First-principles data

r2SCAN meta-GGA gives an unsupported (101) film with a thickness of 0.75 nm, made of W2N (I41/amd, #141) (12 atomic planes, top and bottom surfaces W-terminated, each truncated 0.94 Å outside the adjacent N/W plane, at 300 K with current in the [010] direction) (remark: not checked against measurements; magnetic here, unlike the bulk, perhaps spuriously; functionals differ widely on its moments; another spin state competes) a ballistic conductance normalised to width of 5.15 G₀/nm, a conductance per unit cross-section in the ballistic limit of 0.529 ×10¹⁵ S/m², an area-normalized ballistic conductance relative to bulk of 0.602, a relative conductivity σ/σ_bulk (constant-τ approximation, same τ for both) of 0.407 and a majority-spin ballistic conductance fraction G_maj/(G_maj + G_min) of 47 %.
RPBE on rescaled r2SCAN geometries gives an unsupported (110) film with a thickness of 0.22 nm, made of Os2Al3 (I4/mmm, #139) (conduction along [1-1-1] at 300 K, thickness of 1 atomic plane) (remark: not checked against measurements) a ballistic Landauer conductance per unit width at μ − E_F = -0.2 eV of 2.17 G₀/nm, a ballistic Landauer conductance per unit width at μ − E_F = -0.1 eV of 2.09 G₀/nm, a ballistic Landauer conductance per unit width at μ − E_F = +0.1 eV of 2.33 G₀/nm and a ballistic Landauer conductance per unit width at μ − E_F = +0.2 eV of 2.20 G₀/nm.
PBEsol on rescaled r2SCAN geometries gives an unsupported (110) film with a thickness of 1.25 nm, made of OsSi (Pm-3m, #221) (6-layer slab at 300 K, current in the [001] direction) (remark: not checked against measurements) a ballistic conductance normalised to width of 10.9 G₀/nm, a conductance per unit cross-section in the ballistic limit of 0.678 ×10¹⁵ S/m², an area-normalized ballistic conductance relative to bulk of 1.53 and a relative conductivity σ/σ_bulk (constant-τ approximation, same τ for both) of 0.927.
RPBE on rescaled r2SCAN geometries predicts that an unsupported (0001) film with a thickness of 2.06 nm, made of Pd2Al3 (P-3m1, #164) ([1-100] transport at 300 K, 20 atomic layers, two Al-terminated surfaces with an as-cut outer Al–Pd interlayer distance of 1.02 Å) (remark: not checked against measurements) has a ballistic conductance normalised to width of 13.9 G₀/nm, a conductance per unit cross-section in the ballistic limit of 0.516 ×10¹⁵ S/m², an area-normalized ballistic conductance relative to bulk of 0.921 and a relative conductivity σ/σ_bulk (constant-τ approximation, same τ for both) of 0.954.
PBEsol + non-self-consistent spin-orbit coupling on rescaled r2SCAN geometries gives an unsupported (0001) film with a thickness of 1.28 nm, made of WC (P-6m2, #187) (9 atomic layers, W-terminated on both sides, ordered O adlayer of 6.8 atoms/nm² on the top surface, T = 300 K, transport along [11-20]) (remark: not checked against measurements) a ballistic conductance normalised to width of 6.12 G₀/nm, a conductance per unit cross-section in the ballistic limit of 0.373 ×10¹⁵ S/m², an area-normalized ballistic conductance relative to bulk of 1.25, a relative conductivity σ/σ_bulk (constant-τ approximation, same τ for both) of 1.24 and a fraction of the adsorbate-free film's ballistic conductance along the same lattice direction of 0.869.
PBEsol on rescaled r2SCAN geometries predicts that an unsupported (110) film with a thickness of 0.24 nm, made of ScAl (Pm-3m, #221) (conduction along [1-10] at 300 K, thickness of 1 atomic plane) (remark: not checked against measurements; the relaxation wasn't fully converged) has a ballistic Landauer conductance per unit width at μ − E_F = -0.2 eV of 2.81 G₀/nm, a ballistic Landauer conductance per unit width at μ − E_F = -0.1 eV of 2.52 G₀/nm, a ballistic Landauer conductance per unit width at μ − E_F = +0.1 eV of 1.84 G₀/nm and a ballistic Landauer conductance per unit width at μ − E_F = +0.2 eV of 2.08 G₀/nm.
r2SCAN meta-GGA gives an unsupported (111) film with a thickness of 1.24 nm, made of TiSi2 (Fddd, #70) (a the shortest and c the longest lattice parameter, 20-atomic-layer film, Si-terminated top and bottom by a cut 0.28 Å above the next Si layer, Cl coverage of 4.4 atoms/nm² as an ordered layer on the top face, temperature 300 K, transport direction [10-1]) (remark: not checked against measurements) a ballistic Landauer conductance per unit width at μ − E_F = -0.2 eV of 6.17 G₀/nm, a ballistic Landauer conductance per unit width at μ − E_F = -0.1 eV of 5.96 G₀/nm, a ballistic Landauer conductance per unit width at μ − E_F = +0.1 eV of 5.74 G₀/nm and a ballistic Landauer conductance per unit width at μ − E_F = +0.2 eV of 5.74 G₀/nm.
PBEsol + non-self-consistent spin-orbit coupling on rescaled r2SCAN geometries gives an unsupported (101) film with a thickness of 1.22 nm, made of Al3Zr (I4/mmm, #139) (D0₂₃ structure, symmetric Al-terminated slab of 25 layers, cut 0.49 Å above the next Al atomic plane, T = 300 K, transport direction [010]) (remark: not checked against measurements) a ballistic conductance normalised to width of 6.18 G₀/nm, a conductance per unit cross-section in the ballistic limit of 0.395 ×10¹⁵ S/m², an area-normalized ballistic conductance relative to bulk of 0.894 and a relative conductivity σ/σ_bulk (constant-τ approximation, same τ for both) of 0.357.
PBEsol on rescaled r2SCAN geometries predicts that an unsupported (111) film with a thickness of 0.71 nm, made of Au (Fm-3m, #225) (3-atomic-layer slab, ordered H adsorption on the top side at a coverage of 6.8 × 10¹⁴ atoms/cm², conduction along [10-1] at 300 K) (remark: not checked against measurements) has a ballistic Landauer conductance per unit width at μ − E_F = -0.2 eV of 6.39 G₀/nm, a ballistic Landauer conductance per unit width at μ − E_F = -0.1 eV of 6.80 G₀/nm, a ballistic Landauer conductance per unit width at μ − E_F = +0.1 eV of 6.08 G₀/nm and a ballistic Landauer conductance per unit width at μ − E_F = +0.2 eV of 6.08 G₀/nm.
PBEsol on rescaled r2SCAN geometries predicts that an unsupported (100) film with a thickness of 1.1 nm, made of CuAl2 (I4/mcm, #140) (11 atomic planes, both surfaces truncated at the Al plane 1.09 Å above the next Al plane, ordered array of 3.5 H adatoms per nm² on the upper surface, current in the [010] direction at 300 K) (remark: not checked against measurements; partly reconstructed from the ideal cut) has a ballistic conductance normalised to width of 9.84 G₀/nm, a conductance per unit cross-section in the ballistic limit of 0.692 ×10¹⁵ S/m², an area-normalized ballistic conductance relative to bulk of 0.725, a relative conductivity σ/σ_bulk (constant-τ approximation, same τ for both) of 0.545 and a fraction of the adsorbate-free film's ballistic conductance along the same lattice direction of 0.774.
RPBE on rescaled r2SCAN geometries predicts that an unsupported (10-11) film with a thickness of 1.13 nm, made of TaSi2 (P6222, #180) (29 atomic planes, both surfaces truncated at the Si plane 0.67 Å above the next Si plane, current in the [11-2-3] direction at 300 K) (remark: not checked against measurements) has a ballistic Landauer conductance per unit width at μ − E_F = -0.2 eV of 3.88 G₀/nm, a ballistic Landauer conductance per unit width at μ − E_F = -0.1 eV of 3.86 G₀/nm, a ballistic Landauer conductance per unit width at μ − E_F = +0.1 eV of 3.09 G₀/nm and a ballistic Landauer conductance per unit width at μ − E_F = +0.2 eV of 2.78 G₀/nm.
PBEsol + non-self-consistent spin-orbit coupling on rescaled r2SCAN geometries gives a free-standing 1.88 nm thick (001) film of IrSi (Pnma) (24 atomic layers, both faces Si-terminated and cut 0.89 Å above the next Ir layer, 300 K, current along [010]) (remark: not checked against measurements) a ballistic Landauer conductance per unit width at μ − E_F = -0.2 eV of 12.1 G₀/nm, a ballistic Landauer conductance per unit width at μ − E_F = -0.1 eV of 14.4 G₀/nm, a ballistic Landauer conductance per unit width at μ − E_F = +0.1 eV of 15.5 G₀/nm and a ballistic Landauer conductance per unit width at μ − E_F = +0.2 eV of 15.6 G₀/nm.
r2SCAN meta-GGA gives an unsupported (110) film with a thickness of 1.12 nm, made of HfN (Fm-3m, #225) (7-layer slab at 300 K, current in the [001] direction) (remark: not checked against measurements; magnetic here, unlike the bulk, perhaps spuriously) a ballistic Landauer conductance per unit width at μ − E_F = -0.2 eV of 9.57 G₀/nm, a ballistic Landauer conductance per unit width at μ − E_F = -0.1 eV of 10.8 G₀/nm, a ballistic Landauer conductance per unit width at μ − E_F = +0.1 eV of 12.3 G₀/nm and a ballistic Landauer conductance per unit width at μ − E_F = +0.2 eV of 12.8 G₀/nm.
RPBE on rescaled r2SCAN geometries predicts that an unsupported (010) film with a thickness of 3.96 nm, made of ZrSi2 (Cmcm, #63) ([100] transport at 300 K, 26 atomic layers, two Si-terminated surfaces with an as-cut outer Si–Zr interlayer distance of 2.14 Å) (remark: not checked against measurements) has a ballistic conductance normalised to width of 17.4 G₀/nm, a conductance per unit cross-section in the ballistic limit of 0.338 ×10¹⁵ S/m², an area-normalized ballistic conductance relative to bulk of 0.992 and a relative conductivity σ/σ_bulk (constant-τ approximation, same τ for both) of 0.835.
PBEsol on rescaled r2SCAN geometries gives a free-standing 1.45 nm thick (010) film of TiSi (Pnma) (8 atomic layers, 300 K, current along [001]) (remark: not checked against measurements) a ballistic Landauer conductance per unit width at μ − E_F = -0.2 eV of 4.68 G₀/nm, a ballistic Landauer conductance per unit width at μ − E_F = -0.1 eV of 3.61 G₀/nm, a ballistic Landauer conductance per unit width at μ − E_F = +0.1 eV of 6.12 G₀/nm and a ballistic Landauer conductance per unit width at μ − E_F = +0.2 eV of 7.59 G₀/nm.
PBEsol + non-self-consistent spin-orbit coupling on rescaled r2SCAN geometries predicts that an unsupported (110) film with a thickness of 1.16 nm, made of Ta2Si (I4/mcm, #140) ([1-1-1] transport at 300 K, 11 atomic layers, two Ta-terminated surfaces with an as-cut outer Ta–Si interlayer distance of 0.75 Å) (remark: not checked against measurements) has a ballistic Landauer conductance per unit width at μ − E_F = -0.2 eV of 6.76 G₀/nm, a ballistic Landauer conductance per unit width at μ − E_F = -0.1 eV of 8.51 G₀/nm, a ballistic Landauer conductance per unit width at μ − E_F = +0.1 eV of 6.76 G₀/nm and a ballistic Landauer conductance per unit width at μ − E_F = +0.2 eV of 5.84 G₀/nm.
PBEsol + non-self-consistent spin-orbit coupling on rescaled r2SCAN geometries predicts that an unsupported (100) film with a thickness of 0.8 nm, made of AuAl2 (Fm-3m, #225) (5 atomic layers, Al-terminated on both sides, T = 300 K, transport along [001]) (remark: not checked against measurements) has a ballistic Landauer conductance per unit width at μ − E_F = -0.2 eV of 7.90 G₀/nm, a ballistic Landauer conductance per unit width at μ − E_F = -0.1 eV of 8.79 G₀/nm, a ballistic Landauer conductance per unit width at μ − E_F = +0.1 eV of 8.55 G₀/nm and a ballistic Landauer conductance per unit width at μ − E_F = +0.2 eV of 8.39 G₀/nm.
RPBE on rescaled r2SCAN geometries predicts that an unsupported (110) film with a thickness of 0.7 nm, made of Nb (Im-3m, #229) (3-atomic-layer slab, ordered F adsorption on the top side at a coverage of 6.4 × 10¹⁴ atoms/cm², conduction along [001] at 300 K) (remark: not checked against measurements) has a ballistic conductance normalised to width of 11.6 G₀/nm, a conductance per unit cross-section in the ballistic limit of 1.27 ×10¹⁵ S/m², an area-normalized ballistic conductance relative to bulk of 0.672, a relative conductivity σ/σ_bulk (constant-τ approximation, same τ for both) of 0.602 and a fraction of the adsorbate-free film's ballistic conductance along the same lattice direction of 0.740.
PBEsol + non-self-consistent spin-orbit coupling on rescaled r2SCAN geometries predicts that an unsupported (100) film with a thickness of 1.76 nm, made of Nb3Al (Pm-3n, #223) (13-atomic-layer slab, Al/Nb termination on both surfaces, T = 300 K, transport along the higher-conductivity in-plane <100> direction) (remark: not checked against measurements; functionals differ widely on its moments) has a ballistic Landauer conductance per unit width at μ − E_F = -0.2 eV of 10.2 G₀/nm, a ballistic Landauer conductance per unit width at μ − E_F = -0.1 eV of 9.54 G₀/nm, a ballistic Landauer conductance per unit width at μ − E_F = +0.1 eV of 10.1 G₀/nm and a ballistic Landauer conductance per unit width at μ − E_F = +0.2 eV of 10.0 G₀/nm.
r2SCAN meta-GGA gives an unsupported (110) film with a thickness of 0.64 nm, made of OsAl (Pm-3m, #221) (3-layer slab at 300 K, current in the [001] direction) (remark: not checked against measurements) a ballistic Landauer conductance per unit width at μ − E_F = -0.2 eV of 8.52 G₀/nm, a ballistic Landauer conductance per unit width at μ − E_F = -0.1 eV of 8.43 G₀/nm, a ballistic Landauer conductance per unit width at μ − E_F = +0.1 eV of 9.55 G₀/nm and a ballistic Landauer conductance per unit width at μ − E_F = +0.2 eV of 8.14 G₀/nm.
RPBE on rescaled PBEsol geometries gives an unsupported (110) film with a thickness of 0.73 nm, made of Ni (Fm-3m, #225) (6-layer slab at 300 K, current in the [001] direction) (remark: not checked against measurements) a ballistic conductance normalised to width of 13.2 G₀/nm, a conductance per unit cross-section in the ballistic limit of 1.36 ×10¹⁵ S/m², an area-normalized ballistic conductance relative to bulk of 0.770, a relative conductivity σ/σ_bulk (constant-τ approximation, same τ for both) of 0.726 and a majority-spin ballistic conductance fraction G_maj/(G_maj + G_min) of 32 %.
RPBE on rescaled r2SCAN geometries predicts that a free-standing 0.84 nm thick (10-10) film of MoP (P-6m2) (6 atomic layers, unlike faces with the top one P-terminated, with 9.7 O atoms/nm² adsorbed in an ordered layer on the top face, 300 K, current along [0001]) (remark: not checked against measurements; very sensitive to the Fermi level) has a ballistic Landauer conductance per unit width at μ − E_F = -0.2 eV of 8.18 G₀/nm, a ballistic Landauer conductance per unit width at μ − E_F = -0.1 eV of 6.26 G₀/nm, a ballistic Landauer conductance per unit width at μ − E_F = +0.1 eV of 4.01 G₀/nm and a ballistic Landauer conductance per unit width at μ − E_F = +0.2 eV of 4.22 G₀/nm.
PBEsol on rescaled r2SCAN geometries predicts that an unsupported (100) film with a thickness of 1.84 nm, made of NbP (I41md, #109) (11-layer slab at 300 K, current in the [001] direction) (remark: not checked against measurements; functionals differ widely on its moments; very sensitive to the Fermi level) has a ballistic conductance normalised to width of 1.45 G₀/nm, a conductance per unit cross-section in the ballistic limit of 0.0615 ×10¹⁵ S/m², an area-normalized ballistic conductance relative to bulk of 2.29 and a relative conductivity σ/σ_bulk (constant-τ approximation, same τ for both) of 1.06.
PBEsol + non-self-consistent spin-orbit coupling on rescaled r2SCAN geometries gives an unsupported (112) film with a thickness of 1.43 nm, made of Pt2Si (I4/mmm, #139) (7-layer slab at 300 K, current in the [11-1] direction) (remark: not checked against measurements) a ballistic Landauer conductance per unit width at μ − E_F = -0.2 eV of 8.76 G₀/nm, a ballistic Landauer conductance per unit width at μ − E_F = -0.1 eV of 9.06 G₀/nm, a ballistic Landauer conductance per unit width at μ − E_F = +0.1 eV of 10.3 G₀/nm and a ballistic Landauer conductance per unit width at μ − E_F = +0.2 eV of 9.23 G₀/nm.
PBEsol on rescaled r2SCAN geometries predicts that an unsupported (10-11) film with a thickness of 1.11 nm, made of Ti (P63/mmc, #194) (10 atomic planes, top and bottom Ti-terminated and truncated 0.37 Å above the next plane, [11-2-3] transport at 300 K) (remark: not checked against measurements; functionals differ widely on its moments) has a ballistic Landauer conductance per unit width at μ − E_F = -0.2 eV of 4.59 G₀/nm, a ballistic Landauer conductance per unit width at μ − E_F = -0.1 eV of 4.10 G₀/nm, a ballistic Landauer conductance per unit width at μ − E_F = +0.1 eV of 4.21 G₀/nm and a ballistic Landauer conductance per unit width at μ − E_F = +0.2 eV of 3.92 G₀/nm.
PBEsol on rescaled r2SCAN geometries predicts that an unsupported (100) film with a thickness of 1.1 nm, made of CoSi (P213, #198) (20 atomic layers, Co/Si termination on both surfaces, each cut 0.87 Å above the next Co/Si layer, ordered Cl adlayer on the top surface at 5.2 atoms/nm², T = 300 K, transport along the lower-conductance in-plane <100> direction) (remark: not checked against measurements; functionals differ widely on its moments) has a ballistic conductance normalised to width of 2.92 G₀/nm, a conductance per unit cross-section in the ballistic limit of 0.207 ×10¹⁵ S/m², an area-normalized ballistic conductance relative to bulk of 2.73, a relative conductivity σ/σ_bulk (constant-τ approximation, same τ for both) of 1.83 and a fraction of the adsorbate-free film's ballistic conductance along the same lattice direction of 0.612.
PBEsol + non-self-consistent spin-orbit coupling on rescaled r2SCAN geometries gives an unsupported (100) film with a thickness of 2.9 nm, made of TaC (Fm-3m, #225) (13-layer slab at 300 K, current in the [001] direction) (remark: not checked against measurements) a ballistic Landauer conductance per unit width at μ − E_F = -0.2 eV of 30.5 G₀/nm, a ballistic Landauer conductance per unit width at μ − E_F = -0.1 eV of 31.8 G₀/nm, a ballistic Landauer conductance per unit width at μ − E_F = +0.1 eV of 35.9 G₀/nm and a ballistic Landauer conductance per unit width at μ − E_F = +0.2 eV of 37.1 G₀/nm.
PBEsol + non-self-consistent spin-orbit coupling on rescaled r2SCAN geometries gives an unsupported (0001) film with a thickness of 0.65 nm, made of Os (P63/mmc, #194) (3-atomic-layer slab, ordered N adsorption on the top side at a coverage of 7.7 × 10¹⁴ atoms/cm², conduction along [11-20] at 300 K) (remark: not checked against measurements) a ballistic conductance normalised to width of 8.99 G₀/nm, a conductance per unit cross-section in the ballistic limit of 1.08 ×10¹⁵ S/m², an area-normalized ballistic conductance relative to bulk of 0.956, a relative conductivity σ/σ_bulk (constant-τ approximation, same τ for both) of 0.534 and a fraction of the adsorbate-free film's ballistic conductance along the same lattice direction of 0.741.
r2SCAN meta-GGA gives a free-standing 0.83 nm thick (10-10) film of Al3Ir (P63/mmc) (7 atomic layers, both faces Al-terminated, 300 K, current along [0001]) (remark: not checked against measurements) a ballistic conductance normalised to width of 1.64 G₀/nm, a conductance per unit cross-section in the ballistic limit of 0.153 ×10¹⁵ S/m², an area-normalized ballistic conductance relative to bulk of 0.460 and a relative conductivity σ/σ_bulk (constant-τ approximation, same τ for both) of 0.317.
DFT (PBEsol) predicts that a free-standing 1.13 nm thick (111) film of Pt (Fm-3m) (5 atomic layers, with 7.5 O atoms/nm² adsorbed in an ordered layer on the top face, 300 K, current along [10-1]) (remark: not checked against measurements) has a ballistic conductance normalised to width of 16.7 G₀/nm, a conductance per unit cross-section in the ballistic limit of 1.15 ×10¹⁵ S/m², an area-normalized ballistic conductance relative to bulk of 0.537, a relative conductivity σ/σ_bulk (constant-τ approximation, same τ for both) of 0.302 and a fraction of the adsorbate-free film's ballistic conductance along the same lattice direction of 0.590.
RPBE on rescaled r2SCAN geometries gives a free-standing 1.39 nm thick (111) film of TiAl (P4/mmm) (indices of the four-atom cell, 6 atomic layers, 300 K, current along [11-2]) (remark: not checked against measurements; a lower magnetic state may have been missed) a ballistic Landauer conductance per unit width at μ − E_F = -0.2 eV of 8.50 G₀/nm, a ballistic Landauer conductance per unit width at μ − E_F = -0.1 eV of 8.03 G₀/nm, a ballistic Landauer conductance per unit width at μ − E_F = +0.1 eV of 8.22 G₀/nm and a ballistic Landauer conductance per unit width at μ − E_F = +0.2 eV of 9.09 G₀/nm.
RPBE on rescaled r2SCAN geometries gives an unsupported (10-11) film with a thickness of 1.13 nm, made of NbSi2 (P6222, #180) (29 atomic planes, both surfaces truncated at the Si plane 0.67 Å above the next Si plane, current in the [1-210] direction at 300 K) (remark: not checked against measurements; partly reconstructed from the ideal cut) a ballistic conductance normalised to width of 2.25 G₀/nm, a conductance per unit cross-section in the ballistic limit of 0.153 ×10¹⁵ S/m², an area-normalized ballistic conductance relative to bulk of 0.432 and a relative conductivity σ/σ_bulk (constant-τ approximation, same τ for both) of 0.213.